{"compound": "cubic Rb2TeI6", "method": "r2SCAN+rVV10", "volumetric mass density [g/cc]": 4.54, "formation energy ΔEcp relative to the most competing phases [meV atom⁻¹]": 11, "atomization energy per atom [eV per atom]": 2.31}
{"compound": "Tm2BeSiO6", "space_group": "#14", "method": "GGA-PBE", "volumetric mass density [g/cc]": 8.29, "formation energy ΔEcp relative to the most competing phases [meV atom⁻¹]": 224}
{"compound": "Zr2VIr5B2", "space_group": "P4/mbm", "method": "GGA-PBE", "volumetric mass density [g/cc]": 14.46, "formation energy ΔEcp relative to the most competing phases [meV atom⁻¹]": 146, "atomization energy per atom [eV per atom]": 7.39, "density of states at the Fermi level [per eV per atom]": 0.57}
{"compound": "Mn(OH)3", "space_group": "#9", "method": "r2SCAN+rVV10", "volumetric mass density [g/cc]": 3.42, "formation energy ΔEcp relative to the most competing phases [meV atom⁻¹]": 28, "atomization energy per atom [eV per atom]": 4.15}
{"compound": "La4Pt3", "space_group": "#220", "method": "GGA-PBE", "volumetric mass density [g/cc]": 9.80, "formation energy ΔEcp relative to the most competing phases [meV atom⁻¹]": 7, "atomization energy per atom [eV per atom]": 5.81, "density of states at the Fermi level [per eV per atom]": 1.13}
{"compound": "MgRu2O6", "space_group": "#149", "method": "r2SCAN meta-GGA", "volumetric mass density [g/cc]": 5.88, "atomization energy per atom [eV per atom]": 4.95, "density of states at the Fermi level [per eV per atom]": 0.082}
{"compound": "Na2Al2O(BO3)2", "space_group": "#149", "experimental value": "Na2Al2O(BO3)2 (trigonal, P-31c): density = 2.532 g/cm³ (powder, calculated from X-ray cell, X-ray Rietveld refinement)", "method": "r2SCAN+U", "volumetric mass density [g/cc]": 2.52, "formation energy ΔEcp relative to the most competing phases [meV atom⁻¹]": 6}
{"compound": "LiV2Cl6", "space_group": "#58", "method": "r2SCAN meta-GGA", "volumetric mass density [g/cc]": 2.91, "formation energy ΔEcp relative to the most competing phases [meV atom⁻¹]": 14, "atomization energy per atom [eV per atom]": 3.83, "density of states at the Fermi level [per eV per atom]": 0.32}
{"compound": "Cs3RbTe6", "space_group": "#6", "method": "r2SCAN meta-GGA", "volumetric mass density [g/cc]": 4.61, "formation energy ΔEcp relative to the most competing phases [meV atom⁻¹]": 10, "atomization energy per atom [eV per atom]": 2.54}
{"compound": "Ba2CoO4", "space_group": "#12", "method": "r2SCAN+U", "volumetric mass density [g/cc]": 5.52, "formation energy ΔEcp relative to the most competing phases [meV atom⁻¹]": 11}
{"compound": "TlBi2O4I", "space_group": "#123", "method": "optB86b-vdW", "volumetric mass density [g/cc]": 9.07, "formation energy ΔEcp relative to the most competing phases [meV atom⁻¹]": 17}
{"compound": "Mg2Nb3B4O3", "space_group": "#164", "method": "GGA-PBE", "volumetric mass density [g/cc]": 5.89, "formation energy ΔEcp relative to the most competing phases [meV atom⁻¹]": 157, "atomization energy per atom [eV per atom]": 6.38, "density of states at the Fermi level [per eV per atom]": 0.27}